{"compound": "Sn4SbAs2", "space_group": "P1", "method": "BEEF-vdW", "remark": "doubtful: it includes the strain energy of another functional's geometry", "formation energy [eV/atom]": 0.04}